1. orthorhombic InGa$_3$AlN$_5$ (Imm2): SevenNet-0 (machine-learned potential) min. optical phonon freq. at Γ (imag. as negative) 98.42 cm^-1
2. hexagonal HfTa$_8$AlC$_6$ (P$\bar{6}$m2): DFT-PBEsol V/N 13.0 Å³/atom
3. rhombohedral CdZnSn$_2$O$_6$ (R3), (10$\bar{1}$0)-plane biaxial strain: +2%: DFT-PBEsol V/N 12.5 Å³/atom
4. cubic strontium hafnium oxide (Pm$\bar{3}$m), using the SrRuO$_3$ cell parameters: DFT-PBEsol mean NN distance 2.116 Å, mean distance d$_{avg}$ of the 6 nearest atoms from the Hf site 1.954 Å